Calculated properties

AM05 predicts that MgFe$_{2}$O$_{3}$ in C2/m (under 1.5 GPa) (remark: not the ground state) has an average DOS within approximately ±0.4 eV of the Fermi level of 0.733 states/eV per atom and a largest atomic spin magnetic moment of 3.356 μ_B.

BLYP gives AuPdSb in P213 (remark: doubtful) an average DOS within approximately ±0.4 eV of the Fermi level of 0.423 states/eV per atom.

DFT-PBEsol gives PbTiAlSnO$_{6}$ in Pm an average DOS within approximately ±0.4 eV of the Fermi level of 0.213 states/eV per atom.

DFT-PBEsol predicts that Ti3AlCo4 in Im-3m has an average DOS within approximately ±0.4 eV of the Fermi level of 0.934 states/eV per atom, a spin polarization around the Fermi energy of 17.14 %, an arithmetic mean of the Voigt and Reuss shear moduli of 73.67 GPa, an E$_{Hill}$ of 195.1 GPa, a Γ-point frequency of the computational cell's topmost phonon branch of 344.4 cm-1 and a largest atomic spin magnetic moment of 0.559 μ_B.

HSEsol+SOC gives MnP-type IrSi an average DOS within approximately ±0.4 eV of the Fermi level of 0.229 states/eV per atom.

r²SCAN-L predicts that WC in P2$_{1}$/m has an average DOS within approximately ±0.4 eV of the Fermi level of 0.429 states/eV per atom.

DFT-r2SCAN predicts that ScPdAu in I4mm has an average DOS within approximately ±0.4 eV of the Fermi level of 0.489 states/eV per atom and a Γ-point frequency of the computational cell's topmost phonon branch of 238.6 cm-1.

DFT (LDA) predicts that CrNiSe$_{2}$ in P$\bar{3}$1m (remark: not the ground state) has an average DOS within approximately ±0.4 eV of the Fermi level of 0.871 states/eV per atom, a spin polarization around the Fermi energy of -7.19 % and a largest atomic spin magnetic moment of 2.305 μ_B.